r2SCAN+rVV10 gives Mg in an interstitial position in trigonal tellurium a nearest-neighbor Mg-Te distance (charge state +2) of 2.84 angstrom and a nearest-neighbor Mg-Te distance (charge state 0) of 2.78 angstrom.